Computed values

1. mercury(II) iodate in P21, #4, p-type transport: r2SCAN with spin–orbit coupling maximum PF/τ at 300 K 5.4 ×10¹⁰ W/(m K² s), maximum PF/τ at 600 K 11 ×10¹⁰ W/(m K² s), maximum PF/τ at 900 K 16 ×10¹⁰ W/(m K² s)
2. MgCdTe2 in Cm, holes: HSE06 with spin–orbit coupling maximum PF/τ at 300 K 7.0 ×10¹⁰ W/(m K² s), maximum PF/τ at 600 K 19 ×10¹⁰ W/(m K² s), maximum PF/τ at 900 K 32 ×10¹⁰ W/(m K² s)
3. xenotime thulium orthophosphate, mobile electrons: HSE maximum PF/τ at 300 K 17 ×10¹⁰ W/(m K² s), maximum PF/τ at 600 K 45 ×10¹⁰ W/(m K² s), maximum PF/τ at 900 K 71 ×10¹⁰ W/(m K² s)
4. Cd2CaSb2 in P-3m1, #164, p-type transport: r2SCAN with spin–orbit coupling (remark: The undoped crystal's own electrons and holes change the coefficient by 10 μV/K or more up to 10¹⁸ per cm³ at 600 K and up to 10¹⁹ at 900 K, and the second set's often at heavier doping and lower temperature too. Those values, of which some even have their sign reversed, hang on the gap, and on giving electrons and holes the same relaxation time. r2SCAN usually makes a gap too narrow. HSE06 gives these bands a gap of 0.56 eV) maximum S²σ/τ at 300 K for abs(S) ≥ 100 μV/K 4.5 ×10¹⁰ W/(m K² s)